Calculated properties

At the rSCAN level, Ga substituting for Sn in SnSi3C2Ge2 (R3m) (1 in 4) (remark: doubtful: it includes the strain energy of another functional's geometry) shows an energy of substitution of -0.9 eV. At the r²SCAN+D3(BJ) level, a substitutional Cl impurity at the Se site (Cl_Se) (site 2 of 7) in TiPt3SSe7 (Pm, no. 6) (site fraction 1/14) shows an energy of substitution of 0.5 eV. At the AM05 level, Sb substituting for Ge (site 2 of 6) in PbSi5Ge6 (P3m1) (1 in 18) (remark: doubtful: it includes the strain energy of another functional's geometry) shows an energy of substitution of 0.8 eV. According to DFT (LDA), a substitutional P impurity at the S site (P_S) (next to 3 Sn) in MoSn3S8 (R-3m, no. 166) (site fraction 1/16) (remark: doubtful: it includes the strain energy of another functional's geometry) has an energy of substitution of 1.6 eV.